First-principles data

According to r²SCAN, the orthorhombic ZnSiN2(100) surface (N termination above ZnSi, N and N, from the bulk band edges) has an electron affinity of 2.54 eV. At the HSE level, the (10-1) surface of Ca2Bi2O2S3 (space group C2/m) (ending in Ca over O, from the bulk band edges) shows an electron affinity of 2.33 eV. According to r2SCAN+U, the cubic perovskite MnRbCl3(100) surface (half a layer of RbCl termination above MnCl2, from the bulk band edges) has an electron affinity of 1.65 eV. At the HSE level, the C9H10AgNO2(011) surface (space group P21) (H termination above H, half a layer of H and C2H, from the bulk band edges) shows an electron affinity of 1.34 eV. At the HSE level, the (11-26) surface of Sc2S3 (space group R-3) (ending in 2 S over ScS, from the bulk band edges) shows an electron affinity of 3.77 eV. At the r²SCAN level, the Mn2La2O3Se2(103) surface (space group I4/mmm) (half a layer of MnO termination above Se, from the bulk band edges) shows an electron affinity of 2.74 eV. At the r2SCAN+rVV10 level, the GeSe2(010) surface (space group Fdd2) (Ge termination above Se, from the bulk band edges) shows an electron affinity of 3.99 eV. According to r²SCAN, the ordered Sn0.25Ge0.5Si0.25(001) surface (space group I-42d) (2 Ge termination above SnSi, from the bulk band edges) has an electron affinity of 3.98 eV. At the HSE level, the fergusonite NbLuO4(11-1) surface (space group C2/c) (O termination above Lu, from the bulk band edges) shows an electron affinity of 1.54 eV. At the HSE level, the (11-20) surface of MgHfO3 (space group R3c) (ending in half a plane of O over O, half a plane of O and Mg2Hf2, from the bulk band edges) shows an electron affinity of 1.33 eV. According to r2SCAN+U, the NiSeO4(110) surface (space group Cmcm) (O termination above Se and 2 O, from the bulk band edges) has an electron affinity of 6.89 eV. According to r2SCAN+U+rVV10, the Mo2K3Br9(10-10) surface (space group P63/m) (half a layer of KBr termination above Br, from the bulk band edges) has an electron affinity of 3.06 eV. At the HSE level, the high-temperature Ru2Ge3(102) surface (Ge termination above Ge and Ge, from the bulk band edges) shows an electron affinity of 3.62 eV. At the HSE level, the V3GaO8(010) surface (space group Cm) (V3GaO8 termination above V3GaO8, from the bulk band edges) shows an electron affinity of 4.69 eV. According to HSE, the (011) surface of MnF5 (space group P21) (ending in F over F and F, from the bulk band edges) (remark: The electron affinity lies outside the usual range, so it may be wrong) has an electron affinity of 9.21 eV. According to r²SCAN, the Cs2RbFeC6N6(010) surface (space group P21/c) (N (out of CN2) termination above CN (out of CN2), C, Cs, N, C, RbFe, C, N, Cs, C, CN2, CN2 and C, from the bulk band edges) has an electron affinity of 5.74 eV. At the r2SCAN+U level, the TiNi2O4(100) surface (space group Fd-3m) (half a layer of Ni2O4 termination above Ti, from the bulk band edges) shows an electron affinity of 4.10 eV. According to r2SCAN+U, the MoCa6O8(110) surface (space group I4/mmm) (O termination above Ca4O2, from the bulk band edges) has an electron affinity of 1.45 eV. According to HSE, the SrNaBO3(100) surface (space group P21/c) (O termination above O and NaSrB, from the bulk band edges) has an electron affinity of 0.75 eV. At the r2SCAN+rVV10 level, the ordered Mg0.5Cd0.5Te(010) surface (space group Pmn21) (MgTe termination above MgTe, from the bulk band edges) shows an electron affinity of 3.83 eV. At the r²SCAN level, the Al6Sr2O11(001) surface (space group Pnnm) (AlO2 (out of AlO4) termination above Sr4Al2O6, from the bulk band edges) shows an electron affinity of 1.01 eV. At the r²SCAN level, the CuLaOS(101) surface (space group P4/nmm) (La termination above CuO, from the bulk band edges) shows an electron affinity of 0.75 eV. At the r2SCAN+U level, the TiCr2La2BaO9(110) surface (space group Cmmm) (CrO2 termination above La, from the bulk band edges) shows an electron affinity of 2.66 eV. According to r2SCAN+rVV10, the C6H8Cl2CuN2(001) surface (space group C2/m) (2 H termination above 2 H, from the bulk band edges) has an electron affinity of 3.78 eV. At the HSE level, the (001) surface of tetragonal scheelite BiVO4 (space group I41/a) (ending in 2 O over BiV, from the bulk band edges) shows an electron affinity of 4.61 eV. At the HSE level, the VLa3O6(110) surface (space group Cmc21) (O termination above La, O and V, from the bulk band edges) shows an electron affinity of 0.55 eV. At the r²SCAN level, the (110) surface of Zn2GeSiN4 (space group I-4) (ending in N over ZnSi, from the bulk band edges) shows an electron affinity of 3.50 eV. At the HSE level, the Bi2TlCl7(10-1) surface (space group P-1) (Cl termination above Cl and 3 Cl, from the bulk band edges) shows an electron affinity of 3.75 eV. At the r2SCAN+rVV10 level, the (101) surface of Sr4SeS3 (space group C2/m) (ending in Sr4SeS3 over Sr4SeS3, from the bulk band edges) shows an electron affinity of 2.06 eV. According to r²SCAN, the ZrAl2Er2Ba5O13(0001) surface (space group P63/mmc) (half a layer of BaO termination above Al, from the bulk band edges) (remark: 4f levels left out) has an electron affinity of 1.57 eV. According to HSE, the ordered CdTe0.75Se0.25(110) surface (space group P-43m) (Cd2TeSe termination above Cd, from the bulk band edges) has an electron affinity of 4.36 eV. According to HSE, the Co2B2O5(10-1) surface (space group P-1) (O termination above Co, from the bulk band edges) has an electron affinity of 2.07 eV.